DFT results

Co-Cu compound CoCu11 (C2/m) / PBEsol / lowest q = 0 optical phonon frequency ν_opt (minus sign if imaginary) 122.3 cm-1
Ta2MnIr2NiZn2 (P-4m2) / PET-OMat-S (machine-learned potential) / lowest q = 0 optical phonon frequency ν_opt (minus sign if imaginary) 79.66 cm-1
WMoO5 (Pmma) / PET-MAD-S 1.6 (machine-learned potential) / lowest q = 0 optical phonon frequency ν_opt (minus sign if imaginary) -223.1 cm-1
rhombohedral Lu6MoO12 / PBEsol / lowest q = 0 optical phonon frequency ν_opt (minus sign if imaginary) 77.88 cm-1 / average ε_∞ 5.246 / n_∞ (orientational average) 2.290 / birefringence Δn (n_e − n_o) -0.047
Fe2Pb (P-3m1) / PET-OMat-S (machine-learned potential) / lowest q = 0 optical phonon frequency ν_opt (minus sign if imaginary) 52.79 cm-1
Au-Ag compound Au2Ag3 (I4/mmm) / EAM (force field) / lowest q = 0 optical phonon frequency ν_opt (minus sign if imaginary) 49.57 cm-1
Ce-Rh-Al compound Ce2Rh3Al (R-3m) / r2SCAN / lowest q = 0 optical phonon frequency ν_opt (minus sign if imaginary) 74.56 cm-1
Ba3Au4In2 (C2/m) / PET-OMAD-S (machine-learned potential) / lowest q = 0 optical phonon frequency ν_opt (minus sign if imaginary) 40.97 cm-1
BaCdO2 (barium cadmium oxide) (P4/mmm) / MACE-MPA-0 (machine-learned potential) / lowest q = 0 optical phonon frequency ν_opt (minus sign if imaginary) -166.0 cm-1
CdHg5SSe5 (P3m1) / Stillinger-Weber (force field) / lowest q = 0 optical phonon frequency ν_opt (minus sign if imaginary) 23.94 cm-1
H-type La2Si2O7, +0.8% [010] uniaxial strain / r2SCAN / lowest q = 0 optical phonon frequency ν_opt (minus sign if imaginary) 48.65 cm-1 / average ε_∞ 3.445 / n_∞ (orientational average) 1.856 [measured: unstrained La2Si2O7 (phase not stated): refractive index 1.752 (at 589 nm, least principal value)]
Fe1 Hf1 Li1 O6 Zr1 (R3) / PET-OMat-S (machine-learned potential) / lowest q = 0 optical phonon frequency ν_opt (minus sign if imaginary) 134.2 cm-1
Ir-Cu compound IrCu5 (R32) / PET-OMat-S (machine-learned potential) / lowest q = 0 optical phonon frequency ν_opt (minus sign if imaginary) 95.36 cm-1
Ba1 In8 Pd2 Rh4 Sr1 (P2/m) / PBEsol / lowest q = 0 optical phonon frequency ν_opt (minus sign if imaginary) 56.61 cm-1
Au-Li compound Au5Li (P-62m) / PET-OMat-S (machine-learned potential) / lowest q = 0 optical phonon frequency ν_opt (minus sign if imaginary) 44.77 cm-1
Ta-Mo compound Ta3Mo5 (R32) / MACE-MPA-0 (machine-learned potential) / lowest q = 0 optical phonon frequency ν_opt (minus sign if imaginary) 78.43 cm-1
CdHgSSe (P3m1), -0.8% biaxial strain in the (0001) plane / PBEsol+D3(BJ) / lowest q = 0 optical phonon frequency ν_opt (minus sign if imaginary) 17.18 cm-1
Pb3Sn2HgSe6 (lead tin mercury selenide) (C2/m) / PET-MAD-S 1.6 (machine-learned potential) / lowest q = 0 optical phonon frequency ν_opt (minus sign if imaginary) 30.30 cm-1
Mn-Fe-Al compound Mn2Fe3Al4 (P-3m1) / MACE-MPA-0 (machine-learned potential) / lowest q = 0 optical phonon frequency ν_opt (minus sign if imaginary) 111.7 cm-1
Ni-Ag-In compound Ni2AgIn2 (P3m1) / MACE-MPA-0 (machine-learned potential) / lowest q = 0 optical phonon frequency ν_opt (minus sign if imaginary) 83.97 cm-1
As2 Gd6 P3 Te1 (C2/m) / r2SCAN / lowest q = 0 optical phonon frequency ν_opt (minus sign if imaginary) 63.65 cm-1
Bi1 Rb1 S1 Te1 (R3m) / PBEsol / lowest q = 0 optical phonon frequency ν_opt (minus sign if imaginary) 55.01 cm-1 / average ε_∞ 9.922 / n_∞ (orientational average) 3.150
TlUF6 (R-3) / r2SCAN (remark: doubtful) / lowest q = 0 optical phonon frequency ν_opt (minus sign if imaginary) 39.41 cm-1
Sc-Ni-Hg compound Sc3Ni2Hg (P4/mmm) / PBEsol / lowest q = 0 optical phonon frequency ν_opt (minus sign if imaginary) 68.49 cm-1